Calculated properties

compound & symmetry & theory & remark & result \\
\hline
Ta2Nb5Pt & I4/mmm & r²SCAN & - & V$_{zz}$(Pt) 7.39 ×10²¹ V/m²; η$_Q$(Pt) 0.00 \\
trigonal Pt$_2$Se$_3$S & P$\bar{3}$m1 & GW (G0W0@HSE06) & - & calculated E$_g$ 0.4 eV \\
TaN(10$\bar{1}$0) [P$\bar{6}$2m] on top of AlInN$_2$(100) [Pmc2$_1$] [wurtzite (11-20)] & - & r2SCAN+rVV10 & this method failed a lab check: work of separation & work per unit area to separate the interface into two free surfaces 2.66 J/m² \\
trigonal IrAlInO$_6$ & P$\bar{3}$1c & r²SCAN & - & V$_{zz}$(Ir) 6.01 ×10²¹ V/m²; η$_Q$(Ir) 0.04; Ir quadrupolar coupling magnitude 118 MHz; max. NQR freq. (Ir) 59.3 MHz \\